At the PET-OMAD-S (machine-learned potential) level, ordered Ge₀.₅Si₀.₅SSe [C2] (C2 order with 50% unlike pairs) shows an energy relative to the C2 ordering with 67% unlike pairs of 1.088 meV/atom.
At the DFT-r2SCAN level, ordered Hf₀.₅Zr₀.₅SSe [P1] (P1 order with 50% unlike pairs) shows an energy relative to the C2 ordering with 67% unlike pairs of 0.387 meV/atom.
According to DFT-HSE06, SnGe2O6 [C2] (C2 order with 33% unlike pairs) (remark: doubtful: it includes the strain energy of another functional's geometry) has an energy relative to the C2 ordering with 67% unlike pairs of 10.63 meV/atom.
At the PBE+D3(BJ) level, SeS2 [C2] (C2 order with 33% unlike pairs) shows an energy relative to the C2 ordering with 67% unlike pairs of -11.02 meV/atom.